With r2SCAN, we obtain for Ba21OSe6S8F12 (P-31m) a volume of 28.4 Å³ per atom.